When the band of the symmetric Si-C stretch of CH3 bonded to Si (one mode per cell) at the reacting site before the step SiMe3* → SiMe2* + Me* (earlier: SiMe3(NMe2) dissociates at its bond to NMe2) on adsorbate-free Al(111) (cell area 1.1 nm²) is calculated with PBEsol (remark: such values missed their lab check in r2SCAN+rVV10), the harmonic wavenumber is 603 cm-1.

We ran r2SCAN on Al impurity at the Σ7 (321)[-111] symmetric tilt grain boundary of face-centered cubic Ir (Ir substitutional site, 0.5 Å off the boundary plane, 1 solute/0.83 nm²) (remark: this method missed its lab check) and found that its segregation energy from a substitutional site in bulk Ir (negative if bound) is 0.02 eV.

We ran ωB97M-V/SMD//B3LYP-D4 on H3PO4 attack on a TaO(OH)2-OTaO(OH)2 cluster representing Ta2O5 with Ta–O bond rupture in aqueous medium (plus 3 explicit H2O, etchant conc. 1 M, route beginning with attachment of the incoming group to the metal) (remark: this method missed its lab check; includes the metal's uptake of water; the metal may hold too few waters; forms with a further bridge, which can be much lower, were left out) and found that its electronic energy of the second transition state relative to the separated reactants (H transfer) is -160.1 kJ/mol.

We ran optB86b-vdW on r2SCAN geometries on Pd at the N position in VN (P-6m2) (chemical potentials bounded by the elemental phases or spontaneous vacancy formation, competing compounds not considered) (remark: not checked against measurements) and found that its solution energy (V-rich, Pd from bulk Pd) is 7.02 eV and its solution energy (N-rich, Pd from bulk Pd) is 9.75 eV.

When Hf on Al's site next to Mg on Al's site in wurtzite AlN (P63mc) (charge -1, spin 1/2, about Cs symmetry, nucleus: Hf with 5 N at 2.04 to 2.92 Å, part of the defect and with the most spin) is calculated with r2SCAN on HSE06 geometries, the net spin on the atom (in its Voronoi cell) is 0.302 electrons.

When one impact of a neutral 25 eV Br atom on rearranged form of amorphous Si3N4 with F and NH (incident along the normal, on a line that passes 1.77 Å from H 0.7 Å above the top and 1.30 Å from N at the top, slab at 0 K, depths below the host's highest atom, negative above it) is calculated with r2SCAN molecular dynamics (remark: one trajectory, not a mean; a learned potential made the glass), the distance from the projectile to its nearest atom (at 47.3 fs) is 1.77 Å, the distance from the projectile to its nearest atom (at 67.6 fs) is 2.15 Å, the distance from the projectile to its nearest atom (at 148 fs) is 2.31 Å, the distance from the projectile to its nearest atom (at 269.7 fs) is 2.74 Å, the distance from the projectile to its nearest atom (at 390.7 fs) is 2.80 Å and the distance from the projectile to its nearest atom (at 470.8 fs) is 3.10 Å.

We ran HSE06//r2SCAN+rVV10 on the reconstructed (101) surface of α-cristobalite SiO2 with NH2, with 0.6 HF per nm² adsorbed (1.63 nm² surface cell) (remark: the surface is metastable, as it has a lower form) and found that its shift of the vacuum level from the unmodified surface (against the potential deep in the slab) is 0.20 eV.

We ran DD-PBE0 on HSE06 geometries on C on O's site next to La on Hf's site in monoclinic HfO2 (P21/c) (charge -2, spin 1/2, on the O site with 4 Hf at a mean 2.20 Å, about C1 symmetry) and found that its net spin on all the C atoms is 0.71 electrons, its net spin on all the Hf atoms is 0.06 electrons, its net spin on all the La atoms is 0.09 electrons and its net spin on all the O atoms is 0.15 electrons.

When Cd-doped zinc-blende ZnS (16.7% of cations replaced) (unstressed, disorder represented by a single Zn40Cd8S48 quasirandom cell) is calculated with PBEsol (remark: not checked against measurements), the energy relative to the wurtzite phase is -4.5 meV per formula unit.

We ran TASK on S on Si's site with added H near the interface of Si4O5N2 on Si(001) (2.9 Å into the Si from interface 1) (remark: one site in one model; the same calculation in HSE06 missed its lab check) and found that its transition level above valence band of Si (+1/0) is 0.86 eV.

We ran r2SCAN+rVV10 on MoO2Cl2 adsorbed on bare tetragonal W2N(001), of the β-Mo2N type (coverage 0.68 per nm², intact) (remark: the surface is metastable, as it has a lower form) and found that its deformation energy of the surface is 0.76 eV, its deformation energy of the adsorbate is 5.31 eV, its interaction energy of the deformed adsorbate and surface is -13.02 eV, its nonlocal dispersion term of the adsorption energy is -0.71 eV, its zero-point energy change on adsorption is 0.04 eV and its highest harmonic wavenumber of the adsorbate is 699 cm-1.

We ran RPBE on r2SCAN geometries on P on Ta's site at the top of the slip by 1/2[1-11] on (110) in Ta (Im-3m) (remark: not checked against measurements) and found that its segregation energy (on the site nearest the fault plane, negative if bound) is -0.670 eV.

We ran r2SCAN on F at the coincidence boundary between Cu (111) and Ti (0001) (energetically preferred interstitial position, 0.66 nm² per solute atom, surface-cell ratio 4:3, rotation angle 30°, -0.6% and -0.6% strain applied to Ti) (remark: not checked against measurements; an idealized interface, with no sites tried inside the Ti) and found that its segregation energy from a substitutional site in bulk Cu (negative if bound) is -2.42 eV.

When a gallium dangling bond back-bonded to three nitrogen atoms near the interface of SiO2 on polar GaN faces (0.7 Å into the GaN from interface 1, the Ga face, (0001), of GaN against SiO2, total charge 0, reaction: among the atoms of Ga-F + H2O, a step that breaks Ga-O, Ga-F and O-H and forms Ga-O, Ga-O and F-H) is calculated with r2SCAN (remark: one path at one site in one model; an end point may not be fully relaxed; may include a change elsewhere in the stack; the path dips below its end; not checked against measurements), the reaction energy (final less initial state) is 1.35 eV.

When Ca at the Al position in YAG (Y3Al5O12) (Wyckoff 16a site, 6-fold coordinated by O, mean neighbour distance 1.92 Å) is calculated with DD-RSH-CAM, the distance from the Ca atom to its nearest neighbour, O (charge +1) is 2.18 Å, the displacement of the Ca atom from the lattice site (charge +1) is 0.09 Å, the distance from the Ca atom to its nearest neighbour, O (charge -1) is 2.21 Å and the displacement of the Ca atom from the lattice site (charge -1) is 0.00 Å.

When the second intermediate in the aqueous cleavage of the Si-O bond of Si(OSiH3)2(OH)-OH (a cluster model of SiO2) by HF with H3PO4 (3 further explicit waters, etchant at 1 mol/L, its parts already together, associative path; at this point: adduct) is calculated with ωB97M-V/SMD//B3LYP-D4, the Si-O Wiberg bond order (bond to the leaving group) is 0.53, the intrinsic atomic orbital charge on the central Si is 1.92 e, the intrinsic atomic orbital charge on the leaving O is -0.71 e and the Si-F Wiberg bond order (new bond) is 0.51.

We ran r2SCAN on CuBe (Pm-3m) (sheared along [-1-11] on (112), cell otherwise free to relax) (remark: the structure may change to another form before the highest stress) and found that its true shear stress (at 31.5% shear strain) is 4.41 GPa and its true shear stress (at 35% shear strain) is 3.99 GPa.

We ran optB88-vdW//rev-vdW-DF2 on the reaction Hf(HN(CH3)2)(NH2)(Cp)* → Hf(NH2)(Cp)* + HN(CH3)2* on Hf/N-terminated HfN(100) (remark: the same calculation in rev-vdW-DF2 missed its lab check) and found that its activation barrier from the adsorbed reactant is 0.08 eV.

When the decomposition of CH3CH2I* to C2H5* + I* over Mo(110) in the presence of coadsorbed cyclopentadienyl (Cp) at 2.3 nm⁻² (surface cell area 1.75 nm²) is calculated with rev-vdW-DF2 (remark: this method missed its lab check on clean surfaces' barriers), the activation barrier from the adsorbed reactant is 0.27 eV and the reverse activation barrier from the separately adsorbed products is 2.41 eV.

When interstitial B in Mo3Si (Pm-3n) (most stable site, B taken from B2H6 with release of H2) is calculated with r2SCAN+rVV10 on rescaled r2SCAN geometries (remark: not checked against measurements), the solution energy (without zero-point energy) is 3.52 eV and the solution energy (with zero-point energy from r2SCAN) is 3.20 eV.

We ran LAK on r2SCAN geometries on a Zn atom (bonded to 4 O; 3.99 Å from the defect) at an O vacancy holding one H (charge -1; as H on metal; the missing O was bonded to 2 In, 1 Ga and 1 Zn; nearest metals In at 2.0 Å, In at 2.2 Å, Zn at 2.5 Å, Ga at 3.0 Å and Zn at 3.1 Å) in amorphous In-Ga-Zn-O (In:Ga:Zn = 2:1:3) (remark: such values missed their lab check; a learned potential made the glass; metals trap two of the electrons, and in HSE06 such forms are almost never as stable as charge +1) and found that its quadrupole coupling C_Q of ⁶⁷Zn is -15.3 MHz.

When a Si vacancy near the SiO2/Si(111) interface (8.0 Å into the Si from interface 1, Si coordination 4) is calculated with HSE06 (remark: one site in one model; one charge is only metastable; this method missed its lab check), the vertical level above valence band of Si (charge +1 to 0) is 0.31 eV, the relaxation energy after the vertical transition (charge +1 to 0) is 0.32 eV and the mass-weighted displacement ΔQ between the charge states (+1/0) is 5.6 amu^½ Å.

We ran r2SCAN+rVV10 on the polar Pca2₁ phase of HfO2 with 3.12 cat.% Ca and 3.12 cat.% W (σ = 0, one Hf30CaWO64 SQS supercell, coherent polarization reversal with polar/spacer layer exchange) (remark: this method missed its lab check; another path to the same state is lower; real films switch at far lower fields) and found that its intrinsic coercive field from the path's steepest slope (forward) is 12.7 MV/cm and its intrinsic coercive field from the path's steepest slope (backward) is 13.5 MV/cm.

We ran rev-vdW-DF2 on the reaction Al(C2H5)F2* → Al(C2H5)F* + F* on Al-terminated D023-ZrAl3(110) and found that its Al-F distance in the transition state (breaking bond) is 3.24 Å, its magnitude of the transition state's imaginary frequency (rigid slab) is 83 cm-1, its net Bader charge on the adsorbate in the transition state is -1.44 e and its zero-point correction to the forward barrier is -0.02 eV.

We ran PBEsol at r2SCAN's lattice on N on O's site in rutile SnO2 (P42/mnm) (charge -1, C2v symmetry, local vibrational mode: the only one, mainly a stretch of Sn-N) (remark: its lab check passed, but had no case like this) and found that its harmonic wavenumber is 856 cm-1.

We ran r2SCAN-D4/SMD//B3LYP-D4 on Si-O bond breaking by aqueous NH4⁺ HF2⁻ etchant in the Si(CH3)2(OH)-OSi(OH)3 cluster model of low-k carbon-doped oxide (microsolvated by 3 additional H2O, c(preassociated etchant) = 1 mol/L, associative path) (remark: this method missed its lab check) and found that its Gibbs energy of the reactant complex relative to the separated reactants (25 °C) is -4.5 kJ/mol, its Gibbs energy of the first transition state relative to the separated reactants (Si-F forms, 25 °C) is 62.9 kJ/mol, its Gibbs energy of the intermediate relative to the separated reactants (adduct, 25 °C) is 53.1 kJ/mol, its Gibbs energy of the second transition state relative to the separated reactants (Si-O breaks and H transfer, 25 °C) is 55.3 kJ/mol and its Gibbs energy of the product complex relative to the separated reactants (25 °C) is 4.8 kJ/mol.

When a suspended (110)-oriented film, 1.3 nm in thickness, of Al3Sc (Pm-3m) (conduction along [001] at 300 K, ordered array of 4.2 nitrogen adatoms per nm² on the upper face of 9 atomic layers ending in aluminum on both sides) is calculated with r2SCAN (remark: not checked against measurements), the ballistic conductance per width is 7.89 G₀/nm, the ballistic conductance per cross-sectional area is 0.470 ×10¹⁵ S/m², the ratio to the bulk's ballistic conductance per area is 0.809, the ratio to the bulk's conductivity (at the same constant relaxation time) is 0.513 and the ratio to the clean film's ballistic conductance (along the same crystal direction) is 0.762.

When interstitially incorporated Ir in amorphous MgAl2O4 (charge +3, Fermi level at the gap centre, ⟨lowest-energy site⟩ averaged over the simulation cells) is calculated with DD-PBE0 on r2SCAN geometries (remark: not checked against measurements; a learned potential made the glass), the solution energy (against a free Ir atom) is -1.88 eV.

We ran ωB97M-V//r2SCAN+rVV10 on HCOOH adsorbed on Ge(100)-(2×1), with one Cl on each dimer atom (coverage 0.78 per nm², intact) (remark: not checked against measurements) and found that its adsorption energy (negative if bound) is -0.58 eV.

When acetylacetonate dissociation into CH3CCHC(CH3)O and O on the Co/Si-terminated (110) surface of CoSi2 (acac: acetylacetonate) is calculated with harmonic transition-state theory on optB88-vdW//rev-vdW-DF2 (remark: the same calculation in rev-vdW-DF2 missed its lab check on barriers), the log10 of the forward rate constant in s⁻¹ (200 °C) is 7.2, the log10 of the forward rate constant in s⁻¹ (300 °C) is 8.2, the log10 of the forward rate constant in s⁻¹ (400 °C) is 8.9 and the log10 of the backward rate constant in s⁻¹ (300 °C, per site at unit coverages) is -3.4.

We ran r2SCAN+rVV10 on the reaction Br* + H* → HBr(g) (recombinative desorption) at two bonded surface atoms (C-Br and C-H) on otherwise H-terminated diamond (110) surface (1.07 nm² surface cell) (remark: the saddle covers only part of the step; the saddle may be that of another motion; the surface rearranged as it relaxed) and found that its Bader charge of the reacting H atom at the transition state is 0.20 e and its Bader charge of the reacting Br atom at the transition state is -0.31 e.

When the reaction O-H* + Mg(EtCp)2 → O-Mg(EtCp)* + EtCpH (first ligand exchange) on hydroxylated α-Al2O3(0001), with 15.3 bridging OH per nm² (1.37 nm² cell) is calculated with r2SCAN+rVV10, the change in the cell's outward dipole (after the step, with any gaseous product gone, from the surface before the step) is -0.61 e Å.